DFT results

monoclinic In3Na5O4 (#3) by SevenNet-l3i5 (machine-learned potential) → enthalpy of formation -1.04 eV/atom
orthorhombic BC2N (#25) by MACE-MPA-0 (machine-learned potential) → enthalpy of formation -0.21 eV/atom
rhombohedral Fe2OSe (#166) by DFT-PBEsol (remark: not the ground state) → enthalpy of formation -0.35 eV/atom
Sn2SeTe (R-3m) by DFT-PBEsol → enthalpy of formation -0.36 eV/atom
InGaO3 (R3c) by DFT-PBE → enthalpy of formation -1.60 eV/atom
AuInS2 (P3m1) by PBE+D3(BJ) → enthalpy of formation -0.26 eV/atom
cubic LAO by DFT (r2SCAN) (remark: doubtful: it includes the strain energy of another functional's geometry) → enthalpy of formation -3.68 eV/atom [lab value: La2Al2O6 (R-3c): formation enthalpy = -3588 kJ/mol (298 K)]
orthorhombic KScTi2O6 (#25) by LAK (remark: doubtful: it includes the strain energy of another functional's geometry) → enthalpy of formation -3.29 eV/atom
tetragonal KAsTe2 (#127) by DFT (r2SCAN) → enthalpy of formation -0.30 eV/atom
AgLi3Se2 (R-3m) by LAK (remark: doubtful: it includes the strain energy of another functional's geometry) → enthalpy of formation -0.86 eV/atom
Cd2HgS3 (P3m1) by DFT-PBEsol → enthalpy of formation -0.50 eV/atom
trigonal HfGeSi2O8 (#143) by DFT-PBE → enthalpy of formation -2.61 eV/atom